Computed values

crystal  symmetry  functional  remark  energy of mixing from Ni3AuSn6 and Ni3AuPb6 in the R-3m structure [meV/atom]
Ni6Au2Sn7Pb5  Pm  WC  doubtful: it includes the strain energy of another functional's geometry  15.38